We ran HSEsol on a film with its surfaces parallel to the (010) planes of Mn2Rh3Ge (ca. 13 Å thick, in the ordered crystal's own setting, outermost Mn sites occupied by Cr) and found that its net magnetic moment μ is 1.5 μB/atom.
We ran DFT-PBEsol on Mo3Ga4 (Immm) and found that its density of states within about 0.4 eV of the Fermi energy is 0.571 states/eV per atom.
When a neutral Ti vacancy defect (Vac_Ti) (next to 8 Rh and 4 Ti) in Ti5MnRh6 (P2/m) (24-site supercell) is calculated with hybrid DFT (HSE06), the density of states within about 0.4 eV of the Fermi energy is 0.440 states/eV per atom, the electron spin polarization in an energy window around E_F is 2.05 %, the net magnetic moment of the simulation cell (spin only) is 9.947 μB and the maximum site-projected spin moment is 4.354 μB.
When a substitutional Ni impurity at the Ru site (Ni_Ru) in modified-fluorite RuO2 (1 out of 16) is calculated with hybrid DFT (HSE06), the substitution energy E_sub is 1.4 eV.
We ran HSE12s on the (10-11) surface of Ru6Pt (R-3m) (9.3 Å film) (remark: doubtful: it includes the strain energy of another functional's geometry) and found that its surface formation energy is 3.0 J m⁻².
When a substitutional Ga impurity at the Ge site (Ga_Ge) in Cs2GeF2Cl4 (I4/mmm) (1 out of 4) is calculated with DFT-PBEsol (remark: doubtful), the net magnetic moment of the simulation cell (spin only) is 0.315 μB and the maximum site-projected spin moment is 0.030 μB.
We ran MACE-MPA-0 (machine-learned potential) on LaScO3 (R-3) and found that its stiffness matrix element C44 is 50.09 GPa, its VRH Poisson's ratio is 0.329, its v_L (polycrystal) is 6.016 km s⁻¹, its isotropic aggregate V_S is 3.035 km s⁻¹ and its Debye temperature from elastic constants is 414.6 K.
When Ti6CSb2 (Fm-3m) is calculated with hybrid DFT (HSE06) (remark: doubtful: it includes the strain energy of another functional's geometry), the ΔE_f is -0.6 eV atom⁻¹.
We ran DFT (r2SCAN) on a (100)-oriented Mg2ZnN2 surface (C2/m) (18.5 Å thick film) and found that its mean distance to the closest neighbouring atom is 1.947 Å, its height difference between the highest and lowest nuclei in the film is 17.71 Å and its minimum interatomic distance is 1.795 Å.
When Mg4Sn3 (Immm) is calculated with DFT (r2SCAN), the V/N is 23 Å³ per atom.
We ran SevenNet-0 (machine-learned potential) on MgAgO2 (Cmmm) and found that its G_H is 31.03 GPa, its Young's modulus E in the Hill approximation is 84.44 GPa, its VRH Poisson's ratio is 0.361, its v_L (polycrystal) is 5.106 km s⁻¹, its isotropic aggregate V_S is 2.384 km s⁻¹ and its Debye temperature from elastic constants is 344.5 K.
We ran optPBE-vdW on a neutral Y interstitial in RbLi2YCl6 (R-3) (40-atom cell, from the pure elements) (remark: doubtful: it includes the strain energy of another functional's geometry) and found that its defect formation enthalpy ΔH_f is 2.2 eV.
We ran DFT (r2SCAN) on ordered Li2TlAlSe0.5S3.5 (P1) (remark: doubtful: it includes the strain energy of another functional's geometry) and found that its ΔE_f is -1.1 eV atom⁻¹.
When a (100)-oriented RuCo2CuAl4 surface (I4/mmm) (5.9 Å thick film) is calculated with DFT-PBEsol, the surface formation energy is 2.3 J m⁻².
When a neutral Zn vacancy defect (Vac_Zn) in ordered Mg0.5Zn0.5Te (Pnma) (32-site supercell) is calculated with DFT (r2SCAN), the average outward breathing displacement of the defect's nearest neighbours is -0.011 Å and the greatest distance moved by any host atom is 0.276 Å.
When PdNi3B2 (Fmm2) is calculated with DFT (r2SCAN), the lattice parameter a is 4.389 Å, the b-axis lattice constant is 7.208 Å, the unit-cell parameter c is 7.115 Å, the volumetric mass density is 8.974 g cm⁻³, the mean distance to the closest neighbouring atom is 2.142 Å and the minimum interatomic distance is 2.119 Å.